First-principles data

Cu2Si2S5 (C2) / r2SCAN+rVV10 / total magnetic moment per atom 0.0 μ_B/atom